Simulation summary

Calculations on Cu3Al2GaSe6 (#5) with PET-OMat-S+D3(BJ) (machine-learned potential) (remark: without LO-TO splitting) yield a maximum zone-center phonon frequency (no LO-TO splitting) of 359 cm⁻¹. Calculations on Ba2AuN (Cmcm) with PBEsol (remark: without LO-TO splitting) yield a maximum zone-center phonon frequency (no LO-TO splitting) of 327 cm⁻¹. With PET-MAD-S 1.6 (machine-learned potential), we obtain for BaSrAgSb (F-43m) (remark: without LO-TO splitting) a maximum zone-center phonon frequency (no LO-TO splitting) of 102 cm⁻¹. With PET-OMat-S (machine-learned potential), we obtain for PbHgSeTe (Pmm2) (remark: without LO-TO splitting) a maximum zone-center phonon frequency (no LO-TO splitting) of 125 cm⁻¹.